First-principles data

vacuum-separated ZrO2 (011) slab containing 8 cation planes and constructed from the non-centrosymmetric orthorhombic structure (space group Pca2_1), polar axis c, with 3 NH3 taken up on each face per 38 Å² cell / r2SCAN+rVV10 (remark: not checked against measurements; it may have no barrier to the lower form; only metastable) / effective coordination number in cation layer 1 (counted from the polarization's positive face): 6.2 / effective coordination number in cation layer 2 (counted from the polarization's positive face): 6.9 / effective coordination number in cation layer 3 (counted from the polarization's positive face): 6.3 / effective coordination number in cation layer 4 (counted from the polarization's positive face): 6.4 / effective coordination number in cation layer 5 (counted from the polarization's positive face): 6.4 / effective coordination number in cation layer 6 (counted from the polarization's positive face): 6.6
gaseous tetrachlorooxomolybdenum (MoOCl4), Cl atom (bonded to Mo; one of 4 alike), isolated molecule / RPBE ΔSCF on r2SCAN+rVV10 geometries (remark: its lab check passed, but lacked some of these elements) / core-level Cl 2p3/2 binding energy (from the vacuum level, calibrated to one measured line): 205.68 eV / core-level Cl 2p3/2 binding-energy shift (relative to Cl bonded to H in gaseous HCl): -1.71 eV
bond scission step MoONCl* → MoOCl* + N* on the Mo/N-terminated (001) facet of β-Mo2N / rev-vdW-DF2 (remark: this method missed its lab check) / activation barrier from the adsorbed reactant: 1.24 eV
wurtzite BeO, C_Be, charge +2, no free-carrier scattering, 1e20 defects/cm³, averaged over directions / PBEsol (partly with r2SCAN force constants) + T-matrix and Boltzmann transport (remark: the same calculation in r2SCAN missed its lab check on dopants that give free carriers; the defect's scattering is probably a little low) / lattice thermal conductivity at 300 K (free paths limited by boundaries to 20 nm): 40.6 W/(m K) / lattice thermal conductivity at 300 K (free paths limited by boundaries to 100 nm): 85.3 W/(m K) / lattice thermal conductivity at 300 K (free paths limited by boundaries to 1000 nm): 145 W/(m K)
layered hexagonal (held flat) AlN with B on 25% of the cation sites, with the dopants filling whole columns along c, stress-free, Al36B12N48 cell / r2SCAN+rVV10 / mean Bader charge of Al: 2.52 e / mean Bader charge of B: 2.22 e / mean Bader charge of N: -2.44 e
amorphous indium gallium zinc oxide with an atomic ratio of In:Ga:Zn = 4:1:1, Zn atom (bonded to 4 O; 2.82 Å from the defect) at an O vacancy (charge +2; the missing O was bonded to 3 In and 1 Ga; nearest metals Ga at 2.1 Å, In at 2.5 Å, In at 2.5 Å, In at 2.6 Å and Zn at 2.8 Å) / r²SCAN (remark: not checked against measurements; a learned potential made the glass; without the cell's charged background, about 0.2 eV higher per unit of positive charge; with the core hole its sign may differ) / initial-state Zn 1s binding-energy shift (relative to its element's mean in the defect-free film): 0.01 eV / initial-state Zn 1s binding-energy shift (relative to the same atom without the defect): 0.12 eV
sinoite (Si2N2O), (Al_Si–v_N) defect complex, charge -1, spin 1/2, about C1 symmetry, nucleus: Si with 1 O at 1.65 Å and 2 N at 1.74 to 1.76 Å, with the most spin / HSE (remark: the isotropic part lacks core polarization) / principal ²⁹Si hyperfine value (smallest in size): -675 MHz / principal ²⁹Si hyperfine value (middle in size): -675 MHz / principal ²⁹Si hyperfine value (largest in size): -786 MHz
Mo(110)-(2×1) with 0.5 ML of O in threefold hollow sites, surface Mo atom (bonded to O and 10 Mo, and to Zn of the adsorbate; 1.2 Å below the adsorbate-free surface's top heavy atom) beside intact adsorbed ZnEt2, coverage 0.89 per nm² / RPBE ΔSCF on r2SCAN+rVV10 geometries (remark: its lab check passed, but had no case like this; at best metastable, as a reacted form is lower) / core-level Mo 3d5/2 binding energy (from the Fermi level, calibrated to one measured line): 227.91 eV / core-level Mo 3d5/2 binding-energy shift (relative to the substrate's own line): 0.01 eV
ScPdZn in Cmcm, #63, r2SCAN structure, axes a < c < b / r2SCAN + Boltzmann transport with a constant mean free path (remark: not checked against measurements) / transverse orbital magnetoresistance Δρ/ρ (averaged over three axes, with field times mean free path at 100 T nm): 2.3 % / transverse orbital magnetoresistance Δρ/ρ (averaged over three axes, with field times mean free path at 1000 T nm): 42 % / longitudinal orbital magnetoresistance Δρ/ρ (averaged over three axes, with field times mean free path at 100 T nm): 1.0 % / longitudinal orbital magnetoresistance Δρ/ρ (averaged over three axes, with field times mean free path at 1000 T nm): 20 %
H-terminated Ge(100)-(2×1) (one H per dimer atom), etch step (*Ge)2(*GeH)GeH + HBr(g) → (*Ge)2(*GeH)GeBr + H2(g) (HBr replacing H), 1.28 nm² cell / r2SCAN+rVV10 (remark: not checked against measurements) / adsorption energy before reaction (negative if bound): -0.21 eV / reaction energy (from the separated reactants to the separated products): -0.89 eV / reaction energy (from the separated reactants to the adsorbed products, before desorption): -0.93 eV / desorption energy of the gaseous product: 0.04 eV
cubic BN, (Si_B–v_N) defect complex, charge -2, atom: Si with 3 B at 1.94 Å and 3 N at 2.04 Å, part of the defect / r2SCAN ΔSCF (remark: such values missed their lab check; the frozen core may make Si's shifts 10 to 20% too large) / core-level Si 2p binding-energy shift (relative to Si on B's site at charge +1): -6.08 eV / initial-state part of the Si 2p shift (relative to Si on B's site at charge +1): -5.47 eV / final-state (screening) part of the Si 2p shift (relative to Si on B's site at charge +1): -0.61 eV
clean w-ZnO(10-10), reaction Zn* + 2 HCOOH(g) → Zn vacancy holding 2 H + Zn(HCOO)2(g) at a top Zn atom (originally bonded to 3 O), 1.34 nm² cell / HSE06-D3(BJ)//r2SCAN+rVV10 (remark: r2SCAN+rVV10 missed its lab check on which materials etch) / overall reaction energy per atom removed: -0.23 eV
CoAl in Pm-3m, #221, one B atom captured by the Co monovacancy, B next to 8 Al and 6 Co / r²SCAN (remark: run without spin, though r2SCAN would give the crystal moments) / Bader charge of B: -1.79 e / Bader volume of B: 15.2 Å³
surface reaction Ta(CH3)(NH2)Cl2* → Ta(NH2)Cl2* + CH3* on the N termination of ε-phase TaN(10-11) / harmonic transition-state theory on r2SCAN+rVV10//rev-vdW-DF2 (remark: the same calculation in rev-vdW-DF2 missed its lab check on barriers; the barrier may be too low, as DFT didn't follow the whole path) / log10 of the forward rate constant in s⁻¹ (200 °C): 6.3 / log10 of the forward rate constant in s⁻¹ (300 °C): 7.5 / log10 of the forward rate constant in s⁻¹ (400 °C): 8.4 / log10 of the backward rate constant in s⁻¹ (300 °C, per site at unit coverages): 2.8
hydroxylated α-cristobalite SiO2(101) with 4.9 single silanols per nm², reaction O-Si(nPr)(OMe)2* + H → O-Si(OMe)2* + C3H8 (ligand's removal by a hydrogen atom; following O-H* + Si(nPr)(OMe)3 → O-Si(nPr)(OMe)2* + MeOH; the grafted Si is bonded to one O of the surface), 1.63 nm² cell / RPBE//r2SCAN+rVV10 (remark: not checked against measurements) / activation barrier (from the adsorbed state): 1.08 eV / transition-state energy (relative to the separated reactants): 1.12 eV / reverse barrier (from the adsorbed products): 1.98 eV / overall barrier (largest rise from any state to a later one, desorption included): 1.12 eV
gas-phase reaction GeH3(OSiMe3) → GeH3 + OSiMe3 / a collision-limit estimate on ωB97M(2)//PBE0-D3(BJ) (remark: not checked against measurements) / log10 of an upper bound on the high-pressure rate constant in s⁻¹ (200 °C): -30.2 / log10 of an upper bound on the high-pressure rate constant in s⁻¹ (300 °C): -21.8 / log10 of an upper bound on the high-pressure rate constant in s⁻¹ (400 °C): -15.8